According to B2GP-PLYP-D3(BJ)//ωB97X-D3(BJ), the gas-phase dissociative ionization e⁻ + SiH3(OtBu) → SiH3⁺ + OtBu + 2 e⁻ (remark: not checked against measurements) has a 0 K thermochemical threshold energy of 12.78 eV. At the HSE06 hybrid DFT level, O vacancy near the amorphous HfO$_2$/amorphous InGa$_3$Zn$_2$O$_8$ interface (at a depth of 2.0 Å in amorphous HfO$_2$ from interface 1, with 3 Hf and 1 Zn nearest neighbors) (remark: one site in one model; shallow levels aren't counted; includes a wider rearrangement of the stack; a lower structure may be missing) shows a stable charge state across the a-InGa$_3$Zn$_2$O$_8$ band gap of 2 e. At the harmonic transition-state theory on RPBE//rev-vdW-DF2 level, the elementary step MoCl$_4$* → MoCl$_3$* + Cl* on Cl-covered Mo(110) with 8.0 preadsorbed Cl atoms per nm² (slab cell with a surface area of 1.12 nm²) (remark: the layer rearranges into a higher form than its reference, and a lower one may exist; an adsorbed state may be short-lived; the barrier may be far too high, as the path may not begin at the reactant's lowest pose; may be too fast, as any rise to the separated fragments isn't counted; the reactant is unbound in this method, so this means little) shows a log10 of the rate constant of the forward reaction in s⁻¹ at 200 °C of 9.3, a log10 of the rate constant of the forward reaction in s⁻¹ at 300 °C of 10.0 and a log10 of the rate constant of the forward reaction in s⁻¹ at 400 °C of 10.4. At the r²SCAN+rVV10//rev-vdW-DF2 level, Al(N(CH$_3$)$_2$)2(Me-amd)/RhAl(110) (Al/Rh-terminated) (Me-amd: N,N'-dimethylacetamidinate) (remark: the same calculation in rev-vdW-DF2 missed its lab check) shows an E$_{ad}$ (negative = bound) of -2.87 eV and a formation energy ΔE$_f$ with respect to solid aluminum and gaseous CH$_4$, NH$_3$ and H$_2$ of 4.90 eV. According to HSE06 (relaxed in HSE06), H interstitial in an amorphous In-Zn mixed oxide (In:Zn = 1:3 by moles of metal) (remark: a learned potential made the glass; not checked against measurements; the RPA puts such levels lower in energy; some of its traps are shallow in r2SCAN, and may ionise in a larger cell) has a standard deviation across samples of the thermodynamic (+1/-1) transition level, each charge state at its most stable site of 0.21 eV. According to r²SCAN+rVV10, perovskite CaTiO3 with 1 Hf for Ti in 8 formula units (stress-free, space group P1) (remark: not checked against measurements) has a largest oxygen shift from the ideal position of 0.54 Å. According to PBEsol on r²SCAN geometries, manganese at the nitrogen position in TiN [Fm-3m] (remark: not checked against measurements) has a dissolution energy of Mn with bulk Mn and N$_2$ as reference states of 7.59 eV. At the r²SCAN+rVV10 level, I-covered Cu(111) at a coverage of 13.7 I atoms/nm², starting from the clean surface (0.66 nm² slab cell) (remark: a rebuilt layer, which a real surface needn't reach; r2SCAN+rVV10's magnetism here may be an artefact) shows a pre-modification mean Bader charge, lifted surface Cu bonded to 3 added I of -0.03 e, a final mean Bader charge on lifted surface Cu with 3 bonds to added I of 0.43 e, a bond length d$_{avg}$ before modification (unbroken backbonds to Cu neighbors, lifted surface Cu coordinated to 3 added I) of 2.517 Å and a post-modification mean bond distance of intact back bonds to Cu for lifted surface Cu coordinated by 3 added I of 2.455 Å.